DFT results

Within ωB97M-V//ωB97X-D3(BJ), the gas-phase dissociative ionization e⁻ + HfOCl2 → HfOCl + Cl⁺ + 2 e⁻ (remark: not checked against measurements) is found to have a minimum energy thermochemically required for the reaction at 0 K of 18.02 eV.